{"compound": "unsupported w-ZnO(10-10) film (P6_3mc, 6 cation layers)", "system": "2×1 lateral cell (34 Å²), no adsorbates, 1 substitutional Mg at Zn sites, dopants in cation layer 1 from the surface", "method": "one-shot HSE06 on r2SCAN+rVV10 orbitals and geometries", "remark": "the same calculation in r2SCAN+rVV10 missed its lab check", "E_seg (vs. film center, < 0 favorable) [eV per Mg]": 0.023}